{"compound": "SrAg₂GeS₂Se₂", "space_group": "P1", "system": "-1% biaxial strain in the (010) plane", "method": "B3LYP", "calculated E_g [eV]": 1.54}
{"compound": "ordered In₀.₂Al₀.₄Ga₀.₄Sb", "space_group": "Cm", "system": "Imm2 order", "method": "DFT-HSE06", "calculated E_g [eV]": 1.07}